Q: What does r²SCAN give for Ta6VRu5 in Cmmm?
A: The elastic constant (C11) is 370 GPa, the elastic constant (C12) is 196 GPa, the elastic constant (C13) is 221 GPa, the elastic constant (C22) is 370 GPa, the elastic constant (C23) is 221 GPa and the elastic constant (C33) is 324 GPa.

Task: estimate the r²SCAN+rVV10 shifted to the HSE06 gap result for C10H10N6O in C2/c.
Answer: refractive index at 589 nm (at 28° from c) 1.55, refractive index at 589 nm (along b) 1.86 and refractive index at 589 nm (at 18° from a) 2.08

Task: estimate the r²SCAN shifted to the HSE06 gap result for PtGaS in P21.
Answer: refractive index at long wavelengths 4.57, electronic permittivity 20.9, refractive index at 589 nm 3.91, birefringence at long wavelengths 0.454, birefringence at 589 nm 1.032 and onset of direct absorption at 1 per μm 0.72 eV

Task: estimate the r²SCAN+rVV10 result for Tl3USn2S6 in C2/m.
Answer: nearest neighbours (U–S) 2.63 Å, nearest neighbours (Sn–S) 2.85 Å and nearest neighbours (Tl–S) 3.13 Å

Task: estimate the r²SCAN result for FeCo5 in C2/m.
Answer: nearest neighbours (Co–Co) 2.42 Å and nearest neighbours (Fe–Co) 2.43 Å

Q: What does r²SCAN+rVV10 give for Ni5AlTe2 in I4/mmm?
A: The states at Fermi level with spin-orbit coupling is 0.37 per eV per atom.

Task: estimate the r²SCAN+rVV10 result for Rb2BaGeBr6 in P2_1/c.
Answer: formation energy -1.7 eV per atom

Task: estimate the r²SCAN result for RbGdO2 in R-3m.
Answer: largest spin moment within a sphere 6.87 μB

Q: What does r²SCAN+U give for K2PbCoO4 in I-4?
A: The effective density of valence states at 300 K is 2.5e+20 per cm³, the distance to the next valence band of its spin is 0.33 eV and the distance to the valence top of the other spin is 0.03 eV.

Task: estimate the r²SCAN result for Cs2Cd3ScF12 in R-3m.
Answer: mean spins with what they induce (Cd) 0.10 μB

Task: estimate the r²SCAN+U result for Ba2Fe2O5 in P4/mmm.
Answer: bulk over shear modulus 2.14, longitudinal sound speed 5.83 km/s, transverse sound speed 3.13 km/s, mean sound speed 3.50 km/s, Debye temperature 429 K and minimum lattice thermal conductivity 1.1 W/(m K)

Task: estimate the r²SCAN result for KTlO2 in R-3m.
Answer: mean electron effective mass 0.33 electron masses

Task: estimate the r²SCAN+U result for Cs2LiMoF6 in Fm-3m.
Answer: mean electron effective mass 22.00 electron masses

Q: What does r²SCAN+rVV10 give for C10H10F4N3NbO in Cc?
A: The elastic constant (C46) is -2.5 GPa.

Q: What does r²SCAN give for V4CoGaC2 in P-6m2?
A: The net magnetic moment is 0.0 μB per atom.

Q: What does r²SCAN+rVV10 give for LiCr2TiSe6 in P-3m1?
A: The electrons per atom (filled shells, Cr 3d) is 4.8, the band centre from the Fermi level (filled shells, Cr 3d) is -1.99 eV, the electrons per atom (filled shells, Ti 3d) is 2.7, the band centre from the Fermi level (filled shells, Ti 3d) is -2.86 eV, the electrons per atom (filled shells, Se 4p) is 4.6 and the band centre from the Fermi level (filled shells, Se 4p) is -2.79 eV.